PBE0-D3(BJ)//ωB97X-D3(BJ) predicts that H⁻ formation from gaseous Zr(O)H by electron-induced ion-pair dissociation, leaving ZrO⁺ (remark: not checked against measurements) has a thermochemical onset at 0 K of 8.89 eV.
ωB97M-V/SMD//B3LYP-D4 with 12 explicit outer waters predicts that [Co(HO2)(H2O)5]²⁺ in aqueous solution (octahedral, quintet, ligand bound by 1 O, protonated at O; ligand, in any protonation state: peroxide) (remark: a ligand is largely a radical, so the oxidation state is only formal) has a total IAO charge on the outer water molecules of 0.66 e.
BEEF-vdW on rescaled rev-vdW-DF2 geometries gives O in place of one Si atom 0.6 Å below the Si-terminated hexagonal MoSi2(10-11) surface (optimized geometry has O off its nominal site) (remark: the same calculation in rev-vdW-DF2 missed its lab check on pure metals; metastable, as the impurity lies lower away from the site) a substitution energy of O for Si (O referenced to gas-phase H2O minus H2, Si to solid Si) of 0.61 eV and a segregation energy E_seg with respect to the same type of site at a depth of 4.5 Å (negative if this site is favoured) of -2.61 eV.
ωB97X-D3(BJ) gives gaseous FeBr(CO)4⁺ (singlet, cation of: bromotetracarbonyliron) (remark: a ground state's spin is unsure) an iron–bromine distance of 2.279 Å, a shortest central atom–ligand distance d(Fe–C) of 1.835 Å, a max. central atom-ligand distance d(Fe-C) of 1.909 Å, a minimum Br-Fe-C angle of 85 °, a θ_max(Br–Fe–C) of 160 ° and a minimum C-Fe-C angle of 93 °.